Computed values

BaAg2SnS4 (space group I222)
functional: r2SCAN with spin–orbit coupling
remark: The undoped crystal's own electrons and holes change the coefficient by 10 μV/K or more up to 10¹⁸ per cm³ at 900 K, and the second set's often at heavier doping and lower temperature too. Those values hang on the gap, and on giving electrons and holes the same relaxation time. r2SCAN usually makes a gap too narrow. HSE06 gives these bands a gap of 1.38 eV
relaxation-time-normalized electrical conductivity of the undoped crystal at 600 K: 0.0010 ×10¹⁸ per Ω m s
relaxation-time-normalized electrical conductivity of the undoped crystal at 900 K: 0.025 ×10¹⁸ per Ω m s

YScO2Te (space group P21/m)
functional: r2SCAN with spin–orbit coupling
largest principal value of the undoped σ/τ tensor at 900 K: 0.0013 ×10¹⁸ per Ω m s
undoped conductivity-to-relaxation-time ratio in the second most conductive principal direction at 900 K: 0.00051 ×10¹⁸ per Ω m s
undoped σ/τ along the least conducting axis at 900 K: 0.00023 ×10¹⁸ per Ω m s

monoclinic Sr<sub>3</sub>Si<sub>2</sub>As<sub>4</sub> (space group C2/c)
functional: r2SCAN with spin–orbit coupling
remark: The undoped crystal's own electrons and holes change the coefficient by 10 μV/K or more up to 10¹⁸ per cm³ at 900 K, and the second set's often at heavier doping and lower temperature too. Those values hang on the gap, and on giving electrons and holes the same relaxation time. r2SCAN usually makes a gap too narrow. HSE06 gives these bands a gap of 1.47 eV
relaxation-time-normalized electrical conductivity of the undoped crystal at 600 K: 6.7e-05 ×10¹⁸ per Ω m s
relaxation-time-normalized electrical conductivity of the undoped crystal at 900 K: 0.0065 ×10¹⁸ per Ω m s

cubic Zr<sub>3</sub>Ni<sub>3</sub>Sb<sub>4</sub> (space group I-43d)
functional: r2SCAN with spin–orbit coupling
remark: The undoped crystal's own electrons and holes change the coefficient by 10 μV/K or more up to 10¹⁹ per cm³ at 600 K and up to 10²⁰ at 900 K, and the second set's often at heavier doping and lower temperature too. Those values, of which some even have their sign reversed, hang on the gap, and on giving electrons and holes the same relaxation time. HSE06 gives these bands a gap of 0.55 eV
relaxation-time-normalized electrical conductivity of the undoped crystal at 300 K: 0.00035 ×10¹⁸ per Ω m s
relaxation-time-normalized electrical conductivity of the undoped crystal at 600 K: 0.11 ×10¹⁸ per Ω m s
relaxation-time-normalized electrical conductivity of the undoped crystal at 900 K: 0.83 ×10¹⁸ per Ω m s

orthorhombic BaSi<sub>2</sub> (space group Pnma)
functional: HSE06 with spin–orbit coupling
intrinsic electrical conductivity in the a direction divided by the relaxation time at 600 K: 3.4e-05 ×10¹⁸ per Ω m s
intrinsic electrical conductivity in the a direction divided by the relaxation time at 900 K: 0.0040 ×10¹⁸ per Ω m s
ratio of b-axis electrical conductivity to relaxation time at 600 K without doping: 2.6e-05 ×10¹⁸ per Ω m s
ratio of b-axis electrical conductivity to relaxation time at 900 K without doping: 0.0032 ×10¹⁸ per Ω m s
conductivity-to-relaxation-time ratio (undoped, c direction, 600 K): 2.5e-05 ×10¹⁸ per Ω m s
conductivity-to-relaxation-time ratio (undoped, c direction, 900 K): 0.0027 ×10¹⁸ per Ω m s

HfS2 (space group Fd-3m)
functional: r2SCAN with spin–orbit coupling
remark: The undoped crystal's own electrons and holes change the coefficient by 10 μV/K or more up to 10¹⁸ per cm³ at 900 K, and the second set's often at heavier doping and lower temperature too. Those values hang on the gap, and on giving electrons and holes the same relaxation time. r2SCAN usually makes a gap too narrow. HSE06 gives these bands a gap of 1.37 eV
relaxation-time-normalized electrical conductivity of the undoped crystal at 600 K: 0.0011 ×10¹⁸ per Ω m s
relaxation-time-normalized electrical conductivity of the undoped crystal at 900 K: 0.037 ×10¹⁸ per Ω m s

monoclinic Be<sub>2</sub>Ge<sub>2</sub>As<sub>3</sub>P (space group C2)
functional: r2SCAN with spin–orbit coupling
remark: The undoped crystal's own electrons and holes change the coefficient by 10 μV/K or more up to 10¹⁸ per cm³ at 900 K, and the second set's often at heavier doping and lower temperature too. Those values hang on the gap, and on giving electrons and holes the same relaxation time. r2SCAN usually makes a gap too narrow. HSE06 gives these bands a gap of 1.24 eV
largest principal value of the undoped σ/τ tensor at 600 K: 0.0013 ×10¹⁸ per Ω m s
largest principal value of the undoped σ/τ tensor at 900 K: 0.043 ×10¹⁸ per Ω m s
undoped conductivity-to-relaxation-time ratio in the second most conductive principal direction at 600 K: 0.0012 ×10¹⁸ per Ω m s
undoped conductivity-to-relaxation-time ratio in the second most conductive principal direction at 900 K: 0.038 ×10¹⁸ per Ω m s
undoped σ/τ along the least conducting axis at 600 K: 0.00069 ×10¹⁸ per Ω m s
undoped σ/τ along the least conducting axis at 900 K: 0.024 ×10¹⁸ per Ω m s

YCuSnS3 (space group P21/m)
functional: r2SCAN with spin–orbit coupling
relaxation-time-normalized electrical conductivity of the undoped crystal at 900 K: 0.00074 ×10¹⁸ per Ω m s